Simulation summary

[hybrid DFT (HSE06)] monoclinic Al2Ni3Pt4 in C2/m, monoclinic: DOS within ~0.4 eV of E_F = 0.585 states/eV per atom
[r2SCAN+D3(BJ)-ATM] tetragonal MoSi7C8 in I-4m2, tetragonal, B_Si center (site 1 of 2), on 1 of 14 sublattice sites: DOS within ~0.4 eV of E_F = 0.086 states/eV per atom, DOS spin polarization near E_F = 92.54 %, cell spin magnetic moment = 3 μ_B, maximum atom-resolved spin moment = 0.831 μ_B
[DFT (r2SCAN)] monoclinic Sc4SiAsS2 in P2/m, monoclinic: DOS within ~0.4 eV of E_F = 0.269 states/eV per atom
[DFT (PBEsol)] cubic ZnRuMnV in F-43m, cubic, Al_Zn center, on 1 of 8 sublattice sites (remark: doubtful): DOS within ~0.4 eV of E_F = 0.713 states/eV per atom, DOS spin polarization near E_F = -65.85 %, cell spin magnetic moment = 14.09 μ_B, maximum atom-resolved spin moment = 2.189 μ_B